{"compound": "CePdAs", "space_group": "P63/mmc", "method": "DFT (LDA)", "volume [Å³/atom]": 20.1}
{"compound": "indium tantalate", "space_group": "I4_1/a", "method": "HISS", "calculated band gap [eV]": 5.08}
{"compound": "HfZr2S3Te3", "space_group": "Cm", "method": "r2SCAN+D3(BJ)", "formation energy [eV/atom]": -1.45}
{"compound": "B4P2AsSb", "space_group": "Amm2", "system": "at p = 2.5 GPa", "method": "DFT-PBEsol", "volume [Å³/atom]": 13.3}
{"compound": "W2IrRu", "space_group": "Cmmm", "method": "PBEsol+DMFT", "largest lasting moment of a d shell in the paramagnet [μB]": 0.103, "largest instantaneous moment of a d shell [μB]": 1.526, "mass enhancement of the quasiparticles": 1.060}
{"compound": "Cs3RbTe2", "space_group": "P-4m2", "method": "DFT-r2SCAN", "formation energy [eV/atom]": -1.23}
{"compound": "MgYAu2Cd2", "space_group": "P-3m1", "system": "+0.5% isotropic strain within the (0001) plane", "method": "HSE12", "calculated band gap [eV]": 0.00}
{"compound": "Au4AgSn3", "space_group": "Pmm2", "system": "[001] axis strained uniaxially by -2%", "method": "DFT-PBEsol", "volume [Å³/atom]": 21.6}